compound; space group; functional; remark; result
VAlO4; F-43m, No. 216; DFT-LDA; -; "Voigt–Reuss–Hill shear modulus 22.31 GPa; modulus of elasticity (Hill average) 62.36 GPa; single-crystal elastic constant C11 119.9 GPa; single-crystal elastic constant C12 92.33 GPa; single-crystal elastic constant C44 30.81 GPa"
ZrS2; Fd-3m, No. 227; PET-OMAD-S (machine-learned potential); -; "Voigt–Reuss–Hill shear modulus 27.79 GPa; modulus of elasticity (Hill average) 68.58 GPa; single-crystal elastic constant C11 69.49 GPa; single-crystal elastic constant C12 29.70 GPa; single-crystal elastic constant C44 34.77 GPa; maximum zone-centre phonon frequency ω_max of the modelled cell 327.5 cm^-1"
Na3ClBr2; P-3m1, No. 164; MACE-MPA-0 (machine-learned potential); -; "Voigt–Reuss–Hill shear modulus 12.54 GPa; modulus of elasticity (Hill average) 31.19 GPa; single-crystal elastic constant C11 36.21 GPa; single-crystal elastic constant C12 11.67 GPa; single-crystal elastic constant C13 12.95 GPa; single-crystal elastic constant C33 34.74 GPa"
Cu4ScLuO8; I-4, No. 82; MACE-MPA-0 (machine-learned potential); -; "Voigt–Reuss–Hill shear modulus 62.08 GPa; modulus of elasticity (Hill average) 165.9 GPa; maximum zone-centre phonon frequency ω_max of the modelled cell 577.4 cm^-1; energy of mixing ΔE_mix (reference states: ScCu2O4 and LuCu2O4, both in space group I41/a) 1.539 meV per atom; νH 0.336; polycrystalline longitudinal sound velocity 6.065 km s⁻¹"
BaSrCa2O4; P4/mmm; SevenNet-0 (machine-learned potential); -; "Voigt–Reuss–Hill shear modulus 48.99 GPa; modulus of elasticity (Hill average) 124.1 GPa; maximum zone-centre phonon frequency ω_max of the modelled cell 367.6 cm^-1; νH 0.267; polycrystalline longitudinal sound velocity 5.919 km s⁻¹; transverse elastic wave velocity in the polycrystal 3.338 km s⁻¹"
MgBaAsH; P3m1, No. 156; PET-OMat-S (machine-learned potential); -; "Voigt–Reuss–Hill shear modulus 24.58 GPa; modulus of elasticity (Hill average) 59.92 GPa; single-crystal elastic constant C11 88.19 GPa; single-crystal elastic constant C12 35.89 GPa; single-crystal elastic constant C13 19.34 GPa; single-crystal elastic constant C33 35.37 GPa"
Al2Si2S5O; Cm, No. 8; SevenNet-0 (machine-learned potential); -; "Voigt–Reuss–Hill shear modulus 29.54 GPa; modulus of elasticity (Hill average) 76.06 GPa; maximum zone-centre phonon frequency ω_max of the modelled cell 575.7 cm^-1; energy of mixing ΔE_mix (reference states: AlSiO3 and AlSiS3, both in space group P-31m) 58.54 meV per atom; νH 0.287; polycrystalline longitudinal sound velocity 6.184 km s⁻¹"
Ba4SiGe; R-3m, No. 166; DFT (PBEsol); -; "Voigt–Reuss–Hill shear modulus 10.67 GPa; modulus of elasticity (Hill average) 27.74 GPa; single-crystal elastic constant C11 36.57 GPa; single-crystal elastic constant C12 14.72 GPa; single-crystal elastic constant C13 18.28 GPa; single-crystal elastic constant C33 32.95 GPa"
MoWSi2; Imm2, No. 44; SevenNet-l3i5 (machine-learned potential); -; "Voigt–Reuss–Hill shear modulus 80.32 GPa; modulus of elasticity (Hill average) 214.4 GPa; νH 0.335; polycrystalline longitudinal sound velocity 5.923 km s⁻¹; transverse elastic wave velocity in the polycrystal 2.951 km s⁻¹; elastic Debye temperature θD 398.6 K"
Sn3Si2Ge; Imm2, No. 44; PET-OMat-S+D3(BJ) (machine-learned potential); -; "Voigt–Reuss–Hill shear modulus 33.64 GPa; modulus of elasticity (Hill average) 83.63 GPa; νH 0.243; estimated Vickers hardness (empirical correlation) 5.080 GPa; polycrystalline longitudinal sound velocity 4.503 km s⁻¹; transverse elastic wave velocity in the polycrystal 2.624 km s⁻¹"
Au4Se4BrCl3; P1; rVV10; -; "Voigt–Reuss–Hill shear modulus 8.81 GPa; modulus of elasticity (Hill average) 23.47 GPa; maximum zone-centre phonon frequency ω_max of the modelled cell 315.6 cm^-1; energy of mixing ΔE_mix (reference states: AuSeCl and AuSeBr, both in space group P-1) 0.543 meV per atom; νH 0.331; polycrystalline longitudinal sound velocity 2.319 km s⁻¹"
Cs2KInBr2Cl2; P2/m; PET-OMAD-S (machine-learned potential); -; "Voigt–Reuss–Hill shear modulus 6.76 GPa; modulus of elasticity (Hill average) 17.73 GPa; maximum zone-centre phonon frequency ω_max of the modelled cell 127.4 cm^-1; νH 0.311; polycrystalline longitudinal sound velocity 2.627 km s⁻¹; transverse elastic wave velocity in the polycrystal 1.377 km s⁻¹"
CsKNa2Te2; P-3m1; PET-OMAD-S+D3(BJ) (machine-learned potential); -; "Voigt–Reuss–Hill shear modulus 13.49 GPa; modulus of elasticity (Hill average) 32.54 GPa; single-crystal elastic constant C11 45.15 GPa; single-crystal elastic constant C12 12.55 GPa; single-crystal elastic constant C13 10.12 GPa; single-crystal elastic constant C33 21.51 GPa"
InPd5Sb; P4/mmm, No. 123; PET-OMat-S (machine-learned potential); -; "Voigt–Reuss–Hill shear modulus 45.62 GPa; modulus of elasticity (Hill average) 122.8 GPa; single-crystal elastic constant C11 172.8 GPa; single-crystal elastic constant C12 102.2 GPa; single-crystal elastic constant C13 116.8 GPa; single-crystal elastic constant C33 174.7 GPa"
In4AlGaN6; Pm; DFT (PBEsol); -; "Voigt–Reuss–Hill shear modulus 66.21 GPa; modulus of elasticity (Hill average) 173.4 GPa; maximum zone-centre phonon frequency ω_max of the modelled cell 667.0 cm^-1; energy of mixing ΔE_mix (reference states: In2GaN3 and In2AlN3, both in space group Pm) 0.894 meV per atom; νH 0.309; estimated Vickers hardness (empirical correlation) 9.997 GPa"
Ga2In3As4Sb; R3m, No. 160; DFT (PBEsol); -; "Voigt–Reuss–Hill shear modulus 27.65 GPa; modulus of elasticity (Hill average) 71.08 GPa; single-crystal elastic constant C11 94.83 GPa; single-crystal elastic constant C12 36.05 GPa; single-crystal elastic constant C13 31.29 GPa; single-crystal elastic constant C33 110.6 GPa"
IrTi2Si3; P4/mmm, No. 123; PET-OMat-S (machine-learned potential); -; "Voigt–Reuss–Hill shear modulus 33.09 GPa; modulus of elasticity (Hill average) 92.84 GPa; single-crystal elastic constant C11 260.2 GPa; single-crystal elastic constant C12 77.74 GPa; single-crystal elastic constant C13 129.0 GPa; single-crystal elastic constant C33 246.1 GPa"
Ti3HfC2N2; Pmmm, No. 47; PET-MAD-S 1.6 (machine-learned potential); -; "Voigt–Reuss–Hill shear modulus 170.5 GPa; modulus of elasticity (Hill average) 418.4 GPa; νH 0.227; polycrystalline longitudinal sound velocity 8.074 km s⁻¹; transverse elastic wave velocity in the polycrystal 4.798 km s⁻¹; elastic Debye temperature θD 722.7 K"
InLuSe2; Cm, No. 8; PET-OMAD-S (machine-learned potential); -; "Voigt–Reuss–Hill shear modulus 20.62 GPa; modulus of elasticity (Hill average) 52.79 GPa; νH 0.280; polycrystalline longitudinal sound velocity 3.080 km s⁻¹; transverse elastic wave velocity in the polycrystal 1.703 km s⁻¹; elastic Debye temperature θD 190.3 K"
Ta3Zr3SiAs2; P-62m, No. 189; SevenNet-0 (machine-learned potential); -; "Voigt–Reuss–Hill shear modulus 34.65 GPa; modulus of elasticity (Hill average) 96.55 GPa; single-crystal elastic constant C11 204.8 GPa; single-crystal elastic constant C12 134.2 GPa; single-crystal elastic constant C13 132.0 GPa; single-crystal elastic constant C33 164.0 GPa"
Mg7S3Te4; Imm2, No. 44; MACE-MPA-0 (machine-learned potential); -; "Voigt–Reuss–Hill shear modulus 16.34 GPa; modulus of elasticity (Hill average) 43.53 GPa; νH 0.332; polycrystalline longitudinal sound velocity 4.550 km s⁻¹; transverse elastic wave velocity in the polycrystal 2.281 km s⁻¹; elastic Debye temperature θD 247.0 K"
TiNbGe; I4/mmm, No. 139; MACE-MPA-0 (machine-learned potential); -; "Voigt–Reuss–Hill shear modulus 69.49 GPa; modulus of elasticity (Hill average) 183.2 GPa; single-crystal elastic constant C11 204.5 GPa; single-crystal elastic constant C12 155.5 GPa; single-crystal elastic constant C13 120.1 GPa; single-crystal elastic constant C33 326.4 GPa"
Ag2AlBSe4; I-4; PET-OMAD-S (machine-learned potential); -; "Voigt–Reuss–Hill shear modulus 17.16 GPa; modulus of elasticity (Hill average) 47.55 GPa; single-crystal elastic constant C11 92.10 GPa; single-crystal elastic constant C12 61.85 GPa; single-crystal elastic constant C13 58.04 GPa; single-crystal elastic constant C33 82.64 GPa"
NbCoPd; Imm2; PET-OMat-S (machine-learned potential); doubtful; "Voigt–Reuss–Hill shear modulus 40.03 GPa; modulus of elasticity (Hill average) 111.8 GPa; νH 0.397; polycrystalline longitudinal sound velocity 4.923 km s⁻¹; transverse elastic wave velocity in the polycrystal 2.036 km s⁻¹; elastic Debye temperature θD 279.4 K"